Computed values

IrSrBaO$_4$ (I4mm), (001)-plane biaxial strain: -2.4% by DFT (PBEsol) => DOS near E$_F$ (about ±0.2 eV) 0.492 states/eV per atom, E(ε) − E(0) 19.02 meV/atom, average of the two in-plane principal stresses (tension taken as positive) -9.508 GPa
TaBe$_2$ (Fd-3m), at a pressure of 3 GPa by DFT (r2SCAN) => DOS near E$_F$ (about ±0.2 eV) 0.524 states/eV per atom